Computed values

1. Si(111), with one H on each top Si atom, etch step (*Si)3Si(NH2) + HCl(g) → (*Si)2SiCl(NH2) + *SiH (HCl breaking the Si-Si back bond), 1.15 nm² cell: transition-state theory on r²SCAN+rVV10 (remark: this method missed its lab check on barriers; a lower path may exist) log10 of the rate of crossing the barrier in s⁻¹ (from the gas at 1 Torr, per free site, 25 °C) -19.1, log10 of the rate of crossing the barrier in s⁻¹ (from the gas at 1 Torr, per free site, 250 °C) -9.9, log10 of the rate of crossing the barrier in s⁻¹ (from the gas at 1 Torr, per free site, 600 °C) -4.9, log10 of the rate constant of crossing the barrier in s⁻¹ (from the adsorbed state, 25 °C) -14.3, log10 of the rate constant of crossing the barrier in s⁻¹ (from the adsorbed state, 250 °C) -2.8, log10 of the rate constant of crossing the barrier in s⁻¹ (from the adsorbed state, 600 °C) 3.4